When ZrCu4Ga in F-43m, No. 216 is calculated with PET-OMat-S (machine-learned potential), the elastic stiffness coefficient c11 is 124.8 GPa, the elastic stiffness coefficient c12 is 127.5 GPa and the elastic stiffness coefficient c44 is 47.86 GPa.